Simulation summary

Calculations on CoFe3N4 (space group P-43m) with r²SCAN yield a volumetric mass density of 5.52 g/cm3, an energy relative to the most stable decomposition products of 78 meV per atom, a cohesive energy of the solid of 4.78 eV/atom and a DOS at EF of 0.23 per eV per atom.
Calculations on Be2N2Zn (space group P-3m1) with r²SCAN yield a volumetric mass density of 4.83 g/cm3, an energy relative to the most stable decomposition products of 89 meV per atom and a cohesive energy of the solid of 4.46 eV/atom.
With r²SCAN, we obtain for orthorhombic perovskite F3HgK a volumetric mass density of 5.73 g/cm3, an energy relative to the most stable decomposition products of 5 meV per atom and a cohesive energy of the solid of 2.94 eV/atom.
With r²SCAN, we obtain for Zr3Rh4Si4 (space group Immm) a volumetric mass density of 7.71 g/cm3, an energy relative to the most stable decomposition products of 14 meV per atom, a cohesive energy of the solid of 6.32 eV/atom and a DOS at EF of 0.51 per eV per atom.
With r²SCAN+rVV10, we obtain for AsTe3 (space group R-3) a volumetric mass density of 6.59 g/cm3, an energy relative to the most stable decomposition products of 142 meV per atom, a cohesive energy of the solid of 2.51 eV/atom and a DOS at EF of 0.58 per eV per atom.
Calculations on Ag9Mg5 (space group Pmma) with r²SCAN yield a volumetric mass density of 7.31 g/cm3, an energy relative to the most stable decomposition products of 14 meV per atom, a cohesive energy of the solid of 2.61 eV/atom and a DOS at EF of 0.30 per eV per atom.
With r²SCAN+rVV10, we obtain for GaAl5Sb6 (space group P31m) a volumetric mass density of 4.45 g/cm3, an energy relative to the most stable decomposition products of 10 meV per atom and a cohesive energy of the solid of 3.43 eV/atom.
With r²SCAN, we obtain for CuLiLu2Se4 (space group Pmc2_1) a volumetric mass density of 6.67 g/cm3 and a cohesive energy of the solid of 4.63 eV/atom.